DFT results

formula & case & method & effective CN of S & mean interatomic distance from S to its bonded neighbors [Å] \\
\hline
non-polar orthorhombic (Pbcn) Hf0.5Zr0.5O2 with S on 1.56% of the anion sites & stress-free, one quasi-random Hf16Zr16O63S cell & r²SCAN+rVV10 & 3.8 & 2.509 \\